Formula & Space group & Case & Functional & Remark & Result \\
\hline
YSn₂ & Cmcm, no. 63 & (150) slab & PBEsol & - & surface energy 0.99 J/m² \\
Ca7Ce8Re8CuH48 & R3m & - & r²SCAN & - & volume 10.9 Å³ per atom \\
cesium tellurate (Cs₂TeO₄) & Pnma, no. 62 & - & G0W0@r²SCAN & - & computed band gap by G0W0 6.36 eV \\
PbGa₂₄Si₇C₈N₂₄ & Cm, no. 8 & - & r²SCANh & - & formation energy -0.53 eV per atom \\
Y₇ScV₈O₃₂ & I-4, no. 82 & - & r²SCANh & - & computed band gap 4.02 eV \\
Cu₂BeGeS₄ & I-42m, no. 121 & - & r²SCANh & - & magnetic moment 0.00 μB per atom \\
K8Ag8Bi7AlCl40 & P-1 & - & HSEsol & - & volume 29.8 Å³ per atom \\
Ag₂HgSnTe₄ & I-42m, no. 121 & - & r²SCAN+rVV10 & with most of the surface rearranged & share of the equilibrium shape on {001} 23.2 % \\